Calculated properties

## dissociation of adsorbed CH3CHCH2 into adsorbed CH3CCH2 and an adsorbed H atom on Ni-terminated δ-Ni2Si(100) (axes b < a < c)
rev-vdW-DF2 results
C-H distance in the transition state (breaking bond): 1.87 Å
magnitude of the transition state's imaginary frequency (rigid slab): 404 cm-1
net Bader charge on the adsorbate in the transition state: -0.30 e
zero-point correction to the forward barrier: -0.17 eV

## hydroxylated α-cristobalite SiO2(101) (single silanols, 4.9 OH/nm²), band of the N-C stretch of CH2 bonded to C and N (mixed with the N-C stretch of CH3 bonded to N; skeletal bend at Hf bonded to three N and two O; the higher in wavenumber of 2 such; one mode per cell) at the reacting site after the step O-H* + Hf(NEtMe)4 → O-Hf(NEtMe)3* + HNEtMe, 1.6 nm² cell
rev-vdW-DF2 results
remark: not checked against measurements; the product may have lower forms
infrared intensity (per cell, field normal to the surface): 18 km/mol

## gaseous WMe5, name: pentamethyltungsten
binary-encounter-Bethe (BEB) theory on Hartree-Fock orbitals with an ωB97M-V threshold results
remark: not checked against measurements; Hartree-Fock's electronic state may differ from DFT's
total electron-impact ionization cross section at 8 eV: 0.164 Å²
total electron-impact ionization cross section at 10 eV: 0.418 Å²
total electron-impact ionization cross section at 12 eV: 1.09 Å²
total electron-impact ionization cross section at 15 eV: 3.04 Å²
total electron-impact ionization cross section at 20 eV: 8.00 Å²
total electron-impact ionization cross section at 30 eV: 14.7 Å²

## a single H adatom on bare β-Mo2N(001)
r²SCAN+rVV10 results
remark: not checked against measurements; the slab's magnetism may be an artefact
adsorption energy from the free atom (negative if bound): -2.823 eV

## bare W(110), reaction Ru(EtCp)2 → C14H17Ru* + H* (by C-H scission; Ru(EtCp)2 = bis(ethylcyclopentadienyl)ruthenium) at a full inhibitor layer of acetylacetone (enol) (bound by Hacac → C5H7O2* + ½ H2; 2.7 per nm²), less one molecule per cell,, 1.48 nm² cell, gas at 10 Pa
transition-state theory on r²SCAN+rVV10 results
remark: not checked against measurements; a spectator ligand has slipped on or left its metal; assumes that the H is carried off; with estimated vibrations
log10 of the net rate per site in s⁻¹, ignoring competing reactions (150 °C): 4.2
log10 of the net rate per site in s⁻¹, ignoring competing reactions (250 °C): 4.1
log10 of the net rate per site in s⁻¹, ignoring competing reactions (350 °C): 4.1

## Ru2Si (space group Pnma), free-standing 0.43 nm diameter [100] nanowire, 6 atoms per repeat, as Ru4Si2
DFT (r2SCAN) results
remark: magnetic here, unlike the bulk, perhaps spuriously
largest atomic magnetic moment: 1.40 μB
lowest atomic magnetic moment (negative if opposed to the largest): -0.03 μB
net sum of the atomic magnetic moments (per 6-atom cell): 2.90 μB

## Co2YSi2 (space group I4/mmm, No. 139), r2SCAN structure
PBEsol + Boltzmann transport with a constant mean free path results
remark: not checked against measurements
transverse orbital magnetoresistance Δρ/ρ (averaged over three axes, with field times mean free path at 100 T nm): 0.60 %
transverse orbital magnetoresistance Δρ/ρ (averaged over three axes, with field times mean free path at 1000 T nm): 20 %
longitudinal orbital magnetoresistance Δρ/ρ (averaged over three axes, with field times mean free path at 100 T nm): 0.23 %
longitudinal orbital magnetoresistance Δρ/ρ (averaged over three axes, with field times mean free path at 1000 T nm): 11 %

## zinc blende AlN with B on 8.33% of the cation sites and Lu on 8.33% of the cation sites, stress-free, one quasi-random Al40B4Lu4N48 cell
HSE06 on r²SCAN+rVV10 geometries results
remark: not checked against measurements
highest filled level relative to the wurtzite phase's (aligned at the anions): -0.22 eV
lowest empty level relative to the wurtzite phase's (aligned at the anions): -1.02 eV